Computed values

When the (21-31) surface of Nb5Ga4 in P63/mcm is calculated with DFT (r2SCAN), the surface energy is 2.3 J/m².
When ReNb(111) in Pm-3m is calculated with DFT-PBE, the surface energy is 3.2 J/m².
We ran r2SCAN+rVV10 on Pd2LuGe2(103) in I4/mmm and found that its surface energy is 1.2 J/m².
When Pb5Ba3(111) in Cmcm is calculated with DFT-PBE, the surface energy is 0.4 J/m².
We ran DFT (r2SCAN) on the (11-3) surface of WMo7N12 in C2 and found that its surface energy is 2.4 J/m².
When Mo3NbSr2P4(001) in P42/mcm is calculated with DFT-PBE, the surface energy is 0.6 J/m².
We ran DFT-PBE on PtY(211) in Pm-3m and found that its surface energy is 1.1 J/m².
When B2 CdLa(110) is calculated with DFT-PBE, the surface energy is 0.7 J/m².
We ran DFT (r2SCAN) on the (102) surface of LaThN2 in Pmmn and found that its surface energy is 1.0 J/m².
We ran DFT-PBE on CsCl-type BeRh(310) and found that its surface energy is 2.4 J/m².
We ran r2SCAN+rVV10 on the (01-12) surface of InZrTe2 in R3m and found that its surface energy is 0.4 J/m².
We ran DFT (r2SCAN) on the (101) surface of AcRuGe in I41md and found that its surface energy is 1.1 J/m².
We ran r2SCAN+rVV10 on NaC3(0001) in P63/mmc and found that its surface energy is 0.4 J/m².
When InCl(211) in P4/nmm is calculated with r2SCAN+rVV10, the surface energy is 0.2 J/m².
We ran DFT (r2SCAN) on Ni4LaCa(111) in F-43m (no spin) and found that its surface energy is 1.1 J/m².
When W2CdS7(001) in C2 is calculated with r2SCAN+rVV10, the surface energy is 0.1 J/m².